Simulation summary

Task: estimate the ωB97M-V/SMD//B3LYP-D4 result for the first TS of Si-N bond scission by H$_{3}$PO$_{4}$ in aqueous solution (Si(NHSiH$_{3}$)(OH)$_{2}$-NHSiH$_{3}$ cluster model of silicon nitride) (3 further explicit waters, etchant at 1 mol/L, associative path; at this point: Si-O forms).
Answer: Si-N Wiberg bond order (bond to the leaving group) 0.52, partial charge on the central Si from IAO population analysis 1.85 e, leaving N atom charge (IAO) -0.94 e and Wiberg bond order of the Si–O bond being formed 0.09

Task: estimate the ωB97M-V/SMD//B3LYP-D4 result for the second intermediate in the aqueous cleavage of the Si-N bond of Si(NHSiH3)(OSiH3)(OH)-NHSiH3 (a cluster model of silicon oxynitride) by acid hydrolysis with H3O⁺ (3 further explicit waters, etchant at 1 mol/L, associative path; at this point: adduct).
Answer: Si-N Wiberg bond order (bond to the leaving group) 0.39, partial charge on the central Si from IAO population analysis 1.80 e and leaving N atom charge (IAO) -0.93 e

Q: What does ωB97M-V/SMD//B3LYP-D4 give for the seventh transition state in the aqueous cleavage of the Si-N bond of Si(NH2)3-NHSiH3 (a cluster model of silicon nitride) by acid hydrolysis with H3O⁺ (3 further explicit waters, etchant at 1 mol/L, associative path; at this point: Si-N breaks)?
A: The Si-N Wiberg bond order (bond to the leaving group) is 0.19, the partial charge on the central Si from IAO population analysis is 1.77 e and the leaving N atom charge (IAO) is -0.98 e.

Task: estimate the ωB97M-V/SMD//B3LYP-D4 result for the second TS on the Si-N cleavage pathway for the reaction between NH$_{2}$O⁻ and the silicon nitride model cluster Si(NH$_{2}$)$_{3}$-NH$_{2}$ (solvent: water) (3 further explicit waters, etchant at 1 mol/L, associative path; at this point: H transfer).
Answer: Si-N Wiberg bond order (bond to the leaving group) 0.51, partial charge on the central Si from IAO population analysis 1.70 e and leaving N atom charge (IAO) -0.90 e

Task: estimate the ωB97M-V/SMD//B3LYP-D4 result for the fourth intermediate in the aqueous cleavage of the Si-N bond of SiF3-NHSiH3 (a cluster model of silicon nitride) by NH2OH (by its O) (3 further explicit waters, etchant at 1 mol/L, associative path; at this point: adduct).
Answer: Si-N Wiberg bond order (bond to the leaving group) 0.43, partial charge on the central Si from IAO population analysis 1.93 e and leaving N atom charge (IAO) -0.94 e

Q: What does ωB97M-V/SMD//B3LYP-D4 give for the second intermediate in the aqueous cleavage of the Si-N bond of Si(OH)3-NH2 (a cluster model of silicon nitride) by F⁻ (3 further explicit waters, etchant at 1 mol/L, associative path; at this point: adduct)?
A: The Si-N Wiberg bond order (bond to the leaving group) is 0.42, the partial charge on the central Si from IAO population analysis is 1.89 e, the leaving N atom charge (IAO) is -0.78 e and the Si-F WBO (newly formed bond) is 0.49.

Task: estimate the ωB97M-V/SMD//B3LYP-D4 result for the second transition state in the aqueous cleavage of the Si-N bond of Si(NHSiH3)3-NH2 (a cluster model of silicon nitride) by water (helped by acetic acid) (3 further explicit waters, etchant at 1 mol/L, associative path; at this point: H transfer).
Answer: Si-N Wiberg bond order (bond to the leaving group) 0.39, partial charge on the central Si from IAO population analysis 1.71 e and leaving N atom charge (IAO) -0.76 e

Q: What does ωB97M-V/SMD//B3LYP-D4 give for the first intermediate in the aqueous cleavage of the Si-N bond of Si(NH2)2F-N(SiH3)2 (a cluster model of silicon nitride) by H3PO4 (3 further explicit waters, etchant at 1 mol/L, associative path; at this point: adduct)?
A: The Si-N Wiberg bond order (bond to the leaving group) is 0.75, the partial charge on the central Si from IAO population analysis is 1.81 e, the leaving N atom charge (IAO) is -1.32 e and the Si-O WBO (newly formed bond) is 0.49.